Calculated properties

| crystal | functional | remark | thermochemical threshold energy at 0 K [eV] |
|---|---|---|---|
| gas-phase dissociative ionization e⁻ + GeH2(PMe3) → GeH2 + PMe3⁺ + 2 e⁻ | ωB97M-V//ωB97X-D3(BJ) | not checked against measurements | 9.16 |